First-principles data

Te₂Se in P6₃mc, [0001] axis strained uniaxially by +1.5% by LDA -> average electron effective mass 0.11 m0
C12H32N2O9 in C2 by r2SCAN+D3(BJ) -> average electron effective mass 3.03 m0
Rb₂I₃BrF₂ in Amm2, Amm2 configuration, 0% heteroatomic pairs by optB88-vdW -> average electron effective mass 0.38 m0
Pb₃SnSe₂Te₂ in P4mm by SCAN -> average electron effective mass 0.32 m0
Li₅PSe in P4/mmm, keeping the Li₅PS lattice by vdW-DF3-opt2 -> average electron effective mass 0.48 m0
MgPb₂I₆ in C2/m by MS-PBEl -> average electron effective mass 0.48 m0
15R-SiC by r²SCAN -> average electron effective mass 0.35 m0; vs lab value: electron mass 1 m_e (15R)
ScAl3BN5 in Cm by v2-sregTM -> average electron effective mass 0.58 m0
PbSnS₂ in Amm2, +2% (001) biaxial strain by HISS (remark: doubtful: the k-points may have missed a band edge, or a crossing of bands) -> average electron effective mass 0.21 m0
ordered Ga₀.₁₂₅Al₀.₈₇₅P₀.₂₅As₀.₇₅ in Pm, -2% (100) biaxial strain by r²SCAN -> average electron effective mass 0.33 m0
ordered Mg₀.₄Cd₀.₆S₀.₆Se₀.₄ in Imm2, [001] axis strained uniaxially by +0.5% by PBEsol -> average electron effective mass 0.15 m0
p-chloranil (C₆Cl₄O₂), at 3 GPa by LDA (remark: doubtful) -> average electron effective mass 2.64 m0
C₁₀H₈N₂S in P1̄, at 3 GPa by rVV10 -> average electron effective mass 2.36 m0
15R-ZnS, +1.5% shear deformation between [11̄00] and [112̄0] by r²SCAN -> average electron effective mass 0.20 m0; vs lab value: unstrained ZnS (hexagonal (C6v)): electron mass 0.28 m_e (single crystal)
K₅AgO₂Po in P4/mmm by r²SCAN (remark: doubtful) -> average electron effective mass 0.55 m0
HP1-SiS₂ in P2₁/c by r2SCAN+rVV10 -> average electron effective mass 0.65 m0
α-quartz GeO2 in P3121, -3% uniaxial strain along [0001], other dimensions held by MGGAC -> average electron effective mass 0.42 m0
Mg₄HgPbSe₄Te₂ in Cm, +3% (010) biaxial strain by rSCAN -> average electron effective mass 0.26 m0
LuScTa₂O₈ in P2, +0.75% (100) biaxial strain by PBEsol -> average electron effective mass 1.71 m0
ordered Cd₀.₄Mg₀.₆S₀.₆Se₀.₄ in Imm2 by r²SCAN -> average electron effective mass 0.22 m0
PtS₂Cl₆ in P1̄, at 4 GPa by HSE06+D3(BJ) -> average electron effective mass 0.67 m0
NaMnPO5 in P-1, +3% shear strain between [001] and [010] by PBEsol (remark: doubtful) -> average electron effective mass 1.64 m0
Sr₃Ga₂As₄ in C2/c, +0.8% (100) biaxial strain by r²SCAN -> average electron effective mass 0.34 m0
MgAg₂SnSe₄ in I4̄ by r²SCAN -> average electron effective mass 0.12 m0
BSc3N4 in Imm2 by PBEsol (remark: doubtful) -> average electron effective mass 0.50 m0
Pb6SnO8 in Fm-3m by HSE06 -> average electron effective mass 0.09 m0
Ag2CdSiS2Se2 in C2, +0.8% biaxial strain in the (001) plane by PBEsol -> average electron effective mass 0.12 m0
γ-glycine (C₂H₅NO₂), at 4 GPa by r2SCAN+D3(BJ) -> average electron effective mass 2.00 m0
CIN in P4/nmm by r2SCAN+rVV10 (remark: doubtful) -> average electron effective mass 1.32 m0
BiAsO4 in I41/amd by PBEsol -> average electron effective mass 1.40 m0
Ba₃HfMn₂O₉ in P3̄m1, +4.5% shear deformation between [0001] and [112̄0] by PBEsol (remark: doubtful) -> average electron effective mass 0.60 m0
Al₂Se₃ in Pna2₁, under uniaxial strain of +1.6% in the [100] direction, other dimensions fixed by r²SCAN -> average electron effective mass 0.17 m0